First-principles data

r2SCAN+rVV10 gives the band of the antisymmetric C-H stretch of CH3 bonded to N (the higher in wavenumber of 2 such; 2 modes per cell) at the reacting site before the step O-Hf(C5H5)(NMe2)(OH)* + H2O → O-Hf(C5H5)(OH)2* + HNMe2 (earlier: HfCp(NMe2)3 binds at O-H and loses NMe2 as HNMe2, then H2O replaces the grafted group's NMe2 with OH, releasing HNMe2) on hydroxylated (101) face of α-cristobalite SiO2 with 4.9 OH nm⁻² present as single silanols (in-plane cell area of 1.6 nm²) (remark: such values missed their lab check in r2SCAN+rVV10) a harmonic frequency ω of the band's lowest-frequency mode of 3084 cm⁻¹ and an upper end of the band's harmonic frequency range of 3095 cm⁻¹.